Calculated properties

We ran PBEsol on antimony on the selenium site ($\mathrm{Sb_{Se}}$) in Co$_{3}$Se$_{4}$ (space group I4$_{1}$/amd, tetragonal) (1 in 16) and found that its substitutional energy is 0.81 eV.
When the (010) surface of TaPt$_{2}$Se$_{3}$Te$_{3}$ (space group Cm, monoclinic) (5.8 Å film) is calculated with HSE06, the vacuum work function is 5.14 eV.
When SnSiGe$_{4}$C$_{2}$ (space group Pm, monoclinic) is calculated with GFN1-xTB (tight binding), the volume per atom is 16.5 Å³ per atom.
We ran PBEsol on the (010) surface of Ag$_{2}$ZnSiS$_{4}$ (space group Pmn2$_{1}$, orthorhombic) (13.8 Å film) and found that its E$_{vac}$ − E$_{VBM}$ is 5.29 eV.
When chromium on the manganese site ($\mathrm{Cr_{Mn}}$) in MnCoO$_{4}$ (space group Imma, orthorhombic) (1 in 4) is calculated with r2SCAN (remark: doubtful), the substitutional energy is 0.10 eV.
When nitrogen on the oxygen site ($\mathrm{N_{O}}$) in FrBe$_{2}$BO$_{3}$F$_{2}$ (space group R32, rhombohedral) (1 in 12) is calculated with HSE06, the computed occupied-unoccupied gap is 3.766 eV, the net μ$_{spin}$ per cell is 1 Bohr magnetons and the largest atomic spin magnetic moment is 0.573 Bohr magnetons.
We ran MACE-MPA-0 (machine-learned potential) on RbCrVCl$_{6}$ (space group P312, trigonal) and found that its formation energy from the elements is -1.49 eV/atom.
When ScAlO$_{3}$ (space group P2$_{1}$/m, monoclinic) is calculated with HSE12s, the computed smallest valence-to-conduction band gap at the same k-point is 7.382 eV.
When Ge$_{4}$C (space group P-1, triclinic) is calculated with PBEsol, the density of states within about 0.4 eV of the Fermi energy is 0.086 states/eV per atom.
We ran PBEsol on the (10-10) surface of AuPd$_{2}$InSn$_{2}$ (space group P-3m1, trigonal) (4.0 Å film) and found that its vacuum work function is 4.34 eV.
When a neutral platinum vacancy ($\mathrm{V_{Pt}}$) (next to 12 Pt) in CoPt$_{4}$ (space group I4/mmm, tetragonal) (25-atom cell, Co-rich) is calculated with r2SCAN, the defect formation enthalpy ΔH$_{f}$ is 0.68 eV.
We ran SG4 on bismuth on the molybdenum site ($\mathrm{Bi_{Mo}}$) (site 1 of 2) in WMoSeTe$_{3}$ (space group P3m1, trigonal) (1 in 6) (remark: doubtful: it includes the strain energy of another functional's geometry) and found that its substitutional energy is 3.88 eV.
We ran HSE06 on bismuth on the germanium site ($\mathrm{Bi_{Ge}}$) (4-fold site) in Ba$_{2}$Cu$_{4}$SnGe$_{3}$ (space group C222, orthorhombic) (1 in 9) and found that its substitutional energy is -0.26 eV.
We ran PET-OMat-S (machine-learned potential) on Hf$_{2}$Nb$_{2}$C$_{3}$ (space group C2/m, monoclinic) and found that its formation energy from the elements is -0.79 eV/atom.
We ran OFR2 on TiFe$_{3}$Al$_{2}$ (space group P4/mmm, tetragonal) and found that its density of states within about 0.2 eV of the Fermi energy is 0.784 states/eV per atom, its near-E$_{F}$ spin polarization is -56.25 % and its largest atomic spin magnetic moment is 1.154 Bohr magnetons.
When sulfur on the bromine site ($\mathrm{S_{Br}}$) in LiBr (space group P4$_{2}$/mnm, tetragonal) (1 in 16) is calculated with PBEsol+D3(BJ), the net μ$_{spin}$ per cell is 1 Bohr magnetons and the largest atomic spin magnetic moment is 0.829 Bohr magnetons.
We ran HLE17 on NbGaF6 (space group P312) (remark: doubtful) and found that its computed maximum gap around the Fermi energy is 2.793 eV.
When tin on the indium site ($\mathrm{Sn_{In}}$) (site 5 of 5) in In$_{5}$GaNAs$_{5}$ (space group P1, triclinic) (1 in 10) is calculated with PBEsol, the computed occupied-unoccupied gap is 0.000 eV.
We ran PET-OMat-S (machine-learned potential) on Ba2Mn2Rh2As3P (space group C2) and found that its arithmetic mean of the Voigt and Reuss shear moduli is 31.38 GPa, its Hill Young's modulus E$_{H}$ is 77.06 GPa, its highest phonon frequency at q = 0 for the cell used in the calculation is 347.6 cm-1, its alloy formation enthalpy from the I-4m2 parent compounds BaMnRhP$_{2}$ and BaMnRhAs$_{2}$ is 8.577 meV per atom, its ν$_{H}$ is 0.228 and its v$_{L}$ (polycrystal) is 3.658 km/s.
When a neutral bismuth interstitial ($\mathrm{Bi_{i}}$) in BaMgBiH (space group P3m1, trigonal) (32-atom cell, from the pure elements) is calculated with r2SCAN, the defect formation enthalpy ΔH$_{f}$ is 3.66 eV.
When yttrium on the tantalum site ($\mathrm{Y_{Ta}}$) in cubic KTaO$_{3}$ (1 in 7) is calculated with PBEsol, the net μ$_{spin}$ per cell is 1.999 Bohr magnetons and the largest atomic spin magnetic moment is 0.100 Bohr magnetons.
We ran r2SCAN on nitrogen on the oxygen site ($\mathrm{N_{O}}$) (site 1 of 3) in Ba$_{3}$WO$_{6}$ (space group P2$_{1}$/c, monoclinic) (4.17% N) and found that its net μ$_{spin}$ per cell is 1 Bohr magnetons and its largest atomic spin magnetic moment is 0.668 Bohr magnetons.
We ran r2SCAN on Y$_{5}$Sc$_{3}$ (space group P4mm, tetragonal) and found that its density of states within about 0.4 eV of the Fermi energy is 1.719 states/eV per atom.
When Fe$_{10}$Si (space group C2/m, monoclinic) is calculated with HSE06, the net magnetic moment μ is 2.49 μB per atom.
We ran r2SCAN on Hf$_{6}$ZrCN$_{6}$ (space group R3m, rhombohedral) and found that its density of states within about 0.4 eV of the Fermi energy is 0.265 states/eV per atom.
We ran HSE06 on silicon on the phosphorus site ($\mathrm{Si_{P}}$) (site 5 of 5) in ordered Ga$_{0.4}$Al$_{0.6}$P (space group Cm, monoclinic) (1 in 15) and found that its computed maximum gap around the Fermi energy is 1.730 eV and its computed occupied-unoccupied gap is 0.000 eV.
When ZrTi$_{2}$Co$_{2}$Si$_{3}$ (space group Cmcm, orthorhombic) is calculated with MACE-MPA-0 (machine-learned potential), the arithmetic mean of the Voigt and Reuss shear moduli is 84.29 GPa, the Hill Young's modulus E$_{H}$ is 216.4 GPa, the highest phonon frequency at q = 0 for the cell used in the calculation is 455.4 cm-1, the alloy formation enthalpy from the Cmcm parent compounds Zr$_{3}$Co$_{2}$Si$_{3}$ and Ti$_{3}$Co$_{2}$Si$_{3}$ is 9.709 meV per atom, the ν$_{H}$ is 0.284 and the v$_{L}$ (polycrystal) is 7.024 km/s.
When a neutral antimony vacancy ($\mathrm{V_{Sb}}$) (site 6 of 7) in In$_{7}$GaAsSb$_{7}$ (space group Cm, monoclinic) (48-atom cell, from the pure elements) is calculated with LDA (remark: doubtful: it includes the strain energy of another functional's geometry), the defect formation enthalpy ΔH$_{f}$ is 2.82 eV.
We ran PET-OMat-S (machine-learned potential) on TiMnSb (space group Pnma, orthorhombic) and found that its wavenumber of the lowest-lying optical phonon at the Brillouin zone centre (negative if imaginary) is 63.60 cm-1.
When a neutral lead-on-ytterbium antisite ($\mathrm{Pb_{Yb}}$) in YbCuPbSe$_{3}$ (space group Cmcm, orthorhombic) (36-atom cell) is calculated with PBEsol, the density of states within about 0.4 eV of the Fermi energy is 1.871 states/eV per atom.
We ran HSE06 on the (101) surface of Au$_{3}$AgCu$_{2}$ (space group P4/mmm, tetragonal) (10.9 Å film) (remark: doubtful: it includes the strain energy of another functional's geometry) and found that its surface energy σ is 1.08 J m⁻².
We ran EAM (force field) on Ni$_{2}$Pt$_{2}$Ag$_{5}$ (space group Immm, orthorhombic) and found that its arithmetic mean of the Voigt and Reuss shear moduli is 46.22 GPa, its Hill Young's modulus E$_{H}$ is 124.7 GPa, its highest phonon frequency at q = 0 for the cell used in the calculation is 196.2 cm-1, its alloy formation enthalpy from the I4/mmm parent compounds Ni$_{4}$Ag$_{5}$ and Pt$_{4}$Ag$_{5}$ is -1.181 meV per atom, its ν$_{H}$ is 0.349 and its v$_{L}$ (polycrystal) is 3.938 km/s.